First-principles data

Q: What does r²SCAN+rVV10 give for Hg2AuInS4 in I-42m?
A: The In 5p orbital occupancy per atom is 1.5, the S 3p orbital occupancy per atom is 4.8 and the DOS-weighted average of E − EF over occupied S 3p states is -3.46 eV.

Q: What does r²SCAN+U give for mullite-type LaMn2O5?
A: The O 2p orbital occupancy per atom is 4.9 and the mean energy of the filled oxygen 2p states measured from the valence band edge is -2.66 eV.

Task: estimate the r2SCAN result for Li5SbO5 in No. 12.
Answer: Sb 5s orbital occupancy per atom 0.7, mean energy of the filled antimony 5s states measured from the valence band edge -7.50 eV, Sb 5p orbital occupancy per atom 1.1, mean energy of the filled antimony 5p states measured from the valence band edge -4.23 eV, O 2p orbital occupancy per atom 5.3 and mean energy of the filled oxygen 2p states measured from the valence band edge -1.83 eV

Task: estimate the r²SCAN+rVV10 result for RbTlCdSe2 in No. 12.
Answer: Rb 4p orbital occupancy per atom 6.0, mean energy of the filled rubidium 4p states measured from the valence band edge -10.93 eV, Tl 6s orbital occupancy per atom 1.8, mean energy of the filled thallium 6s states measured from the valence band edge -4.76 eV, Tl 6p orbital occupancy per atom 1.2 and Cd 4d orbital occupancy per atom 10

Task: estimate the r2SCAN result for YGe in Cmcm.
Answer: Y 4d orbital occupancy per atom 2.1, DOS-weighted average of E − EF over occupied Y 4d states -2.17 eV, Ge 4s orbital occupancy per atom 1.3, DOS-weighted average of E − EF over occupied Ge 4s states -8.77 eV, Ge 4p orbital occupancy per atom 2.9 and DOS-weighted average of E − EF over occupied Ge 4p states -2.80 eV

Task: estimate the r2SCAN result for CsRbGa2H8 in No. 166.
Answer: Cs 5p orbital occupancy per atom 6.0, mean energy of the filled cesium 5p states measured from the valence band edge -6.33 eV, Rb 4p orbital occupancy per atom 6.0, mean energy of the filled rubidium 4p states measured from the valence band edge -9.08 eV, Ga 4s orbital occupancy per atom 0.9 and mean energy of the filled gallium 4s states measured from the valence band edge -5.05 eV

Q: What does r2SCAN give for Sr2Pd3O8 in No. 12?
A: The Pd 4d orbital occupancy per atom is 7.9, the mean energy of the filled palladium 4d states measured from the valence band edge is -3.93 eV, the O 2p orbital occupancy per atom is 4.9 and the mean energy of the filled oxygen 2p states measured from the valence band edge is -3.03 eV.

Q: What does r²SCAN+rVV10 give for Cs2KUSe4 in No. 10?
A: The Cs 5p orbital occupancy per atom is 6.0, the mean energy of the filled cesium 5p states measured from the valence band edge is -8.49 eV, the K 3p orbital occupancy per atom is 6.0, the mean energy of the filled potassium 3p states measured from the valence band edge is -12.82 eV, the U 6d orbital occupancy per atom is 2.6 and the U 5f orbital occupancy per atom is 2.8.

Q: What does r2SCAN give for SrPd3Si2 in No. 74?
A: The Pd 4d orbital occupancy per atom is 9.4, the DOS-weighted average of E − EF over occupied Pd 4d states is -3.94 eV, the Si 3p orbital occupancy per atom is 3.0 and the DOS-weighted average of E − EF over occupied Si 3p states is -4.02 eV.

Task: estimate the r2SCAN result for Sc5Zn2Ga5 in No. 71.
Answer: Ga 4p orbital occupancy per atom 2.8 and DOS-weighted average of E − EF over occupied Ga 4p states -2.66 eV

Q: What does r2SCAN give for Ni9Ga2Al in No. 123?
A: The Al 3p orbital occupancy per atom is 2.4 and the DOS-weighted average of E − EF over occupied Al 3p states is -4.34 eV.

Q: What does r²SCAN+rVV10 give for SrYAlSe4 in No. 11?
A: The Y 4d orbital occupancy per atom is 1.7, the Al 3p orbital occupancy per atom is 1.8, the Se 4p orbital occupancy per atom is 4.9 and the mean energy of the filled selenium 4p states measured from the valence band edge is -2.30 eV.

Task: estimate the r2SCAN result for BaIr4Se8 in No. 12.
Answer: Ba 5p orbital occupancy per atom 6.0, mean energy of the filled barium 5p states measured from the valence band edge -13.76 eV, Ir 5d orbital occupancy per atom 7.7, mean energy of the filled iridium 5d states measured from the valence band edge -2.68 eV, Se 4p orbital occupancy per atom 4.4 and mean energy of the filled selenium 4p states measured from the valence band edge -3.66 eV

Q: What does r2SCAN give for Pt5TlSi in No. 123?
A: The Si 3p orbital occupancy per atom is 2.8 and the DOS-weighted average of E − EF over occupied Si 3p states is -4.98 eV.

Task: estimate the r²SCAN+rVV10 result for PbBi6Te10 in No. 166.
Answer: Pb 6s orbital occupancy per atom 1.9, mean energy of the filled lead 6s states measured from the valence band edge -7.73 eV, Pb 6p orbital occupancy per atom 1.8, Bi 6s orbital occupancy per atom 2.0, mean energy of the filled bismuth 6s states measured from the valence band edge -10.88 eV and Bi 6p orbital occupancy per atom 2.6

Task: estimate the r²SCAN+U result for SrLaCuRuO6 in No. 7.
Answer: Ru 4d orbital occupancy per atom 5.6, mean energy of the filled ruthenium 4d states measured from the valence band edge -4.10 eV, O 2p orbital occupancy per atom 5.0 and mean energy of the filled oxygen 2p states measured from the valence band edge -2.74 eV